DFT results

amorphous InGaZnO4 of low density (5.53 g/cm³), O atom (bonded to 1 Ga and 3 Zn; 3.51 Å from the defect) at an O vacancy holding one H (charge -1; as H on metal; the missing O was bonded to 1 In, 1 Ga and 1 Zn; nearest metals Ga at 1.8 Å, Zn at 1.9 Å, In at 2.6 Å, Ga at 2.8 Å and Ga at 3.4 Å) by HSE06 on r2SCAN geometries (remark: such values missed their lab check; a learned potential made the glass; metals trap two of the electrons, and in HSE06 such forms are almost never as stable as charge +1) → quadrupole coupling C_Q of ¹⁷O -4.34 MHz